Calculated properties

Crystal	Case	Theory	Remark	Initial-state contribution to the Zn 1s binding energy shift from the average over Zn atoms in the defect-free film [eV]	Initial-state Zn 1s core-level binding energy shift relative to the same atom in the defect-free structure [eV]
amorphous InGaZnO4 of low density (5.53 g/cm³)	Zn atom (bonded to 4 O; 2.36 Å from the defect) at interstitial H (charge -1; as a hydroxyl; nearest metals Zn at 2.4 Å, Ga at 2.4 Å, Ga at 2.5 Å, Ga at 2.6 Å and In at 2.7 Å)	r2SCAN meta-GGA	not checked against measurements; a learned potential made the glass; metals trap two of the electrons, and in HSE06 such forms are almost never as stable as charge +1; includes a lasting rearrangement of the glass; without the cell's charged background, about 0.2 eV higher per unit of positive charge; with the core hole its sign may differ	0.09	-0.28